DFT results

At the r²SCAN+rVV10 level, a polar Pca2_1 ZrO2(001) slab between the (110) faces of two aluminum electrodes shorted together (8 cation planes thick, fcc Al strained to fit the film, abrupt single-domain model, polarization counted from cubic fluorite, polarized from bottom to top, with one O moved from the film's outermost layer into the electrode at the bottom interface, one per 80 Å², neutral cell) (remark: not checked against measurements; the electrode is strained by up to 6.5%; an electrode reconstructed) shows a distance from the emptied site to the nearest Zr (after relaxation) of 2.20 Å, a distance from the emptied site to the nearest O (after relaxation) of 2.37 Å, a distance from the emptied site to the nearest Al (after relaxation) of 1.77 Å, a distance from the moved O to the nearest O (after relaxation) of 2.45 Å and a distance from the moved O to the nearest Al (after relaxation) of 1.82 Å.